At the r2SCAN meta-GGA level, the Ru_Cu–Ru_Cu defect pair in copper (Fm-3m) (108-site cell, d_pair = 3.64 Å, site-to-site distance 3.57 Å, 4 host neighbors in common) shows a V_rel(pair) − ΣV_rel(isolated defects) of -0.1 Å³, a maximum host-atom displacement of 0.04 Å, a Bader charge on Ru of -0.24 e, a shortest ruthenium-copper distance of 2.55 Å and an off-centre shift of ruthenium relative to its lattice site of 0.03 Å.
At the binary-encounter-Bethe (BEB) theory on Hartree-Fock orbitals with an ωB97M-V threshold level, gaseous Zn(NMe2) (name: (dimethylamido)zinc) (remark: not checked against measurements) shows a total ionisation cross section σ_ion for 8 eV electrons of 0.0787 Å², a total ionisation cross section σ_ion for 10 eV electrons of 0.653 Å², a total ionisation cross section σ_ion for 12 eV electrons of 1.29 Å², a total ionisation cross section σ_ion for 15 eV electrons of 2.38 Å², a total ionisation cross section σ_ion for 20 eV electrons of 4.59 Å² and a total ionisation cross section σ_ion for 30 eV electrons of 7.79 Å².